[r2SCAN+U] Y2CoTiO6 in #14: calculated band gap = 2.94 eV
[r²SCAN] KS2AtO8 in C2/m: field gradient Vzz (K) = -2.21 ×10²¹ V/m², field gradient's asymmetry (K) = 0.00, quadrupole coupling size (K) = 3.22 MHz, highest NQR line (K) = 1.61 MHz, field gradient Vzz (S) = -5.41 ×10²¹ V/m², field gradient's asymmetry (S) = 0.42
[r2SCAN+rVV10] C18H18ClN3O4 in #1: electron mass (at 2° from a) = 3.4 m_e, electron mass (at 6° from b) = 37 m_e
[r²SCAN] NiCoTe6 in #148: formation energy = -0.04 eV/atom
[r²SCAN] HoNiSb in F-43m (remark: 4f levels left out): energy above hull = 0.0 meV/atom, density = 9.23 g/cm³, formation energy with spin-orbit coupling = -1.015 eV/atom
[r2SCAN+rVV10] CsCoZrSe3 in #11: calculated least direct gap = 0.66 eV
[r2SCAN+U+rVV10] K2NiCl6 in #225: volume = 23.5 Å³/atom
[r2SCAN+rVV10] C16H12O2S2 in #14: quadrupole coupling size (S) = 31.1 MHz, highest NQR line (S) = 17.8 MHz
[r²SCAN] RbAu(SO4)2 in C2/m: calculated band gap = 1.71 eV
[r2SCAN+rVV10] As2TeSe2 in #166: distance to the next valence band = 0.32 eV
[r²SCAN] Ti3CoPt2 in #123: interband ε2 (3 eV) = 16, interband ε2 (5 eV) = 12
[r2SCAN+rVV10] C14H12FeN2O6 in C2/c: mean Bader charge (N) = -1.33 e, mean Bader charge (H) = 0.09 e, mean Bader charge (Fe) = 1.57 e, mean Bader charge (C) = 0.53 e, mean Bader charge (O) = -1.24 e